Simulation summary

CoFe4SiB2 (space group I4/mcm), (213) surface / r²SCAN / surface energy: 2.29 J m-2